First-principles data

compound & case & functional & remark & isotropic hyperfine coupling constant of ¹⁷⁷Hf [MHz] & axial hyperfine constant b of hafnium-177 with A∥ = a + 2b [MHz] \\
\hline
monoclinic HfO$_{2}$ & W incorporated on the Hf sublattice ($\mathrm{W_{Hf}}$), charge -2, spin 1, about C1 symmetry, nucleus: Hf with 7 O at 2.04 to 2.25 Å, 3.45 Å from the atom with the most spin & DFT-HSE06 & hardly checked against measurements for such a metal; this charge is never the stable one; the isotropic part lacks core polarization & 12.7 & 0.28 \\
zircon-type HfSiO$_{4}$ & Al incorporated on the Si sublattice ($\mathrm{Al_{Si}}$), charge 0, spin 1/2, about Cs symmetry, nucleus: Hf with 8 O at 2.05 to 2.29 Å, 2.2 Å from the atom with the most spin & PBEsol on HSE06 geometries & a lower, rearranged state exists; the isotropic part lacks core polarization & -9.88 & -0.43 \\